First-principles data

Compound & Symmetry & Functional & Result \\
\hline
BaAg2VSeS3 & P1 & r2SCAN & free-carrier plasma frequency 0.51 eV; r.m.s. Fermi speed 1.75 ×10⁵ m/s; ρ_0λ product 365 ×10⁻¹⁶ Ω m²; ω_p,min 0.43 eV; largest principal plasma frequency 0.56 eV; ρ × λ (best axis) 303 ×10⁻¹⁶ Ω m² \\
Fe4CoGa2 & R-3m & r2SCAN & free-carrier plasma frequency 5.98 eV; r.m.s. Fermi speed 5.23 ×10⁵ m/s; ρ_0λ product 9.17 ×10⁻¹⁶ Ω m²; ω_p,min 5.48 eV; largest principal plasma frequency 6.22 eV; ρ × λ (best axis) 8.32 ×10⁻¹⁶ Ω m² \\
Y4Ir7Ge6 & Im-3m & r2SCAN & free-carrier plasma frequency 2.51 eV; r.m.s. Fermi speed 3.71 ×10⁵ m/s; ρ_0λ product 31.2 ×10⁻¹⁶ Ω m² \\
Ru-1212 (Ru-1212) & P4/mbm & r2SCAN+U & free-carrier plasma frequency 0.99 eV; r.m.s. Fermi speed 2.62 ×10⁵ m/s; ρ_0λ product 158 ×10⁻¹⁶ Ω m²; ω_p,min 0.02 eV; largest principal plasma frequency 1.21 eV; ρ × λ (best axis) 105 ×10⁻¹⁶ Ω m² \\
Zr3SbS8 & R-3m & r2SCAN+rVV10 & free-carrier plasma frequency 1.95 eV; r.m.s. Fermi speed 4.77 ×10⁵ m/s; ρ_0λ product 62.9 ×10⁻¹⁶ Ω m²; ω_p,min 0.36 eV; largest principal plasma frequency 2.37 eV; ρ × λ (best axis) 42.5 ×10⁻¹⁶ Ω m² \\
Ca2PdPt2 & Immm & r2SCAN & free-carrier plasma frequency 3.50 eV; r.m.s. Fermi speed 5.12 ×10⁵ m/s; ρ_0λ product 22.7 ×10⁻¹⁶ Ω m²; ω_p,min 2.83 eV; largest principal plasma frequency 3.81 eV; ρ × λ (best axis) 17.3 ×10⁻¹⁶ Ω m² \\
CuAg3In & P-1 & r2SCAN & free-carrier plasma frequency 7.10 eV; r.m.s. Fermi speed 11.1 ×10⁵ m/s; ρ_0λ product 11.4 ×10⁻¹⁶ Ω m²; ω_p,min 6.74 eV; largest principal plasma frequency 7.45 eV; ρ × λ (best axis) 10.4 ×10⁻¹⁶ Ω m² \\
Ce4C2IBr4 & C2/m & r2SCAN+rVV10 & free-carrier plasma frequency 1.36 eV; r.m.s. Fermi speed 3.72 ×10⁵ m/s; ρ_0λ product 99.6 ×10⁻¹⁶ Ω m²; ω_p,min 0.15 eV; largest principal plasma frequency 2.34 eV; ρ × λ (best axis) 33.9 ×10⁻¹⁶ Ω m² \\
Ta2PtSe4S2 & C2/m & r2SCAN+rVV10 & free-carrier plasma frequency 2.31 eV; r.m.s. Fermi speed 5.79 ×10⁵ m/s; ρ_0λ product 55.6 ×10⁻¹⁶ Ω m²; ω_p,min 0.32 eV; largest principal plasma frequency 3.87 eV; ρ × λ (best axis) 20.3 ×10⁻¹⁶ Ω m² \\
BaCaMg2Au4 & R-3m & r2SCAN & free-carrier plasma frequency 4.88 eV; r.m.s. Fermi speed 6.98 ×10⁵ m/s; ρ_0λ product 15.6 ×10⁻¹⁶ Ω m²; ω_p,min 2.88 eV; largest principal plasma frequency 5.62 eV; ρ × λ (best axis) 12.2 ×10⁻¹⁶ Ω m² \\
CoNi8Rh4 & C2/m & r2SCAN & free-carrier plasma frequency 4.21 eV; r.m.s. Fermi speed 2.88 ×10⁵ m/s; ρ_0λ product 10.4 ×10⁻¹⁶ Ω m²; ω_p,min 3.70 eV; largest principal plasma frequency 4.61 eV; ρ × λ (best axis) 9.58 ×10⁻¹⁶ Ω m² \\
Ni3CuAl4 & P4/mmm & r2SCAN & free-carrier plasma frequency 6.38 eV; r.m.s. Fermi speed 7.61 ×10⁵ m/s; ρ_0λ product 9.42 ×10⁻¹⁶ Ω m²; ω_p,min 5.79 eV; largest principal plasma frequency 6.66 eV; ρ × λ (best axis) 8.76 ×10⁻¹⁶ Ω m² \\
Zr2CoGe & Pmn21 & r2SCAN & free-carrier plasma frequency 2.24 eV; r.m.s. Fermi speed 1.97 ×10⁵ m/s; ρ_0λ product 21.2 ×10⁻¹⁶ Ω m²; ω_p,min 1.69 eV; largest principal plasma frequency 2.60 eV; ρ × λ (best axis) 15.2 ×10⁻¹⁶ Ω m² \\
Sr2Zn2Ga3 & C2/m & r2SCAN & free-carrier plasma frequency 3.92 eV; r.m.s. Fermi speed 5.39 ×10⁵ m/s; ρ_0λ product 19.5 ×10⁻¹⁶ Ω m²; ω_p,min 2.30 eV; largest principal plasma frequency 5.12 eV; ρ × λ (best axis) 13.0 ×10⁻¹⁶ Ω m² \\
Ni2Rh3Cu & C2/c & r2SCAN & free-carrier plasma frequency 3.38 eV; r.m.s. Fermi speed 2.18 ×10⁵ m/s; ρ_0λ product 10.9 ×10⁻¹⁶ Ω m²; ω_p,min 3.09 eV; largest principal plasma frequency 3.67 eV; ρ × λ (best axis) 9.95 ×10⁻¹⁶ Ω m² \\
Ti2Pd2Ag2InAl & P-4m2 & r2SCAN & free-carrier plasma frequency 2.52 eV; r.m.s. Fermi speed 2.96 ×10⁵ m/s; ρ_0λ product 24.3 ×10⁻¹⁶ Ω m²; ω_p,min 2.36 eV; largest principal plasma frequency 2.60 eV; ρ × λ (best axis) 22.8 ×10⁻¹⁶ Ω m² \\